First-principles data

Q: What does HSE06 hybrid DFT give for a neutral rhodium-site vacancy (V_Rh) in IrRh2CoO8 (space group Cmmm, #65) (24-atom simulation cell)?
A: The maximum local spin moment is 0.709 μB.

Q: What does HLE17 give for Rb6Ag3Cr3Se2Cl16 (space group P1, #1) (small pair separation)?
A: The total spin moment per cell is 9 μB and the maximum local spin moment is 3.407 μB.

Task: estimate the r2SCAN meta-GGA result for Ti3Sn (space group Pm-3m, #221).
Answer: a-axis lattice constant 4.156 Å

Task: estimate the HSE06 hybrid DFT result for the Sc2ZrPd3 (110) surface (space group P4/mmm, #123) (6.8-Å-thick slab).
Answer: work function φ 3.59 eV